formula	symmetry	system	method	mean electron effective mass [electron masses]
GeSi2N4	Pm, #6	uniaxial strain ∥ [001]: +1.6%	DFT (PBEsol)	0.41